Ca4Cu7P5 [R3m] was studied in DFT (r2SCAN), where its formation energy equals -0.8 eV/atom. CsAu(SeO4)2 [C2/m] was studied in hybrid DFT (HSE06), where its calculated least direct gap equals 3.19 eV. TbPd5In4 [R-3m] was studied in DFT (PBE), where its bulk modulus equals 109 GPa. NbWOsB [Cmc21] was studied in DFT (r2SCAN), where its formation energy equals -0.3 eV/atom. NiBe8 [I4/mmm] was studied in DFT (r2SCAN), where its magnetic moment equals 0.0 μB/atom. Within r2SCAN+rVV10, TiOSe [R-3m] is found to have a magnetic moment of 0.0 μB/atom. URh2As2 [P4/nmm] was studied in DFT (r2SCAN), where its largest atomic moment equals 2.56 μB, its magnetisation equals 0.08 T, its size of the spin polarisation at Fermi level equals 15 % and its lead of parallel spins over the best other order equals -61 meV per magnetic atom. Ca3Al6(BO3)8 [R32] was studied in DFT (r2SCAN), where its magnetic moment equals 0.0 μB/atom. Nb2CP [P63/mmc] was studied in DFT (r2SCAN), where its volume equals 14 Å³/atom. zirconium silicon telluride [P4/nmm] was studied in optB86b-vdW, where its formation energy equals -0.8 eV/atom. TbMg7 [R-3m] was studied in DFT (PBE) (remark: 4f moments left out), where its magnetic moment equals 0.0 μB/atom. Within DFT (r2SCAN), CaEu2O3 [C2/c] is found to have a density of 7.05 g/cm³, an energy above competing phases of 35 meV/atom, a cohesive energy of 5.55 eV/atom and a states at Fermi level of 0.35 per eV per atom.